## MgAs2 [I4122], (101) surface
r²SCAN results
surface energy: 0.74 J/m²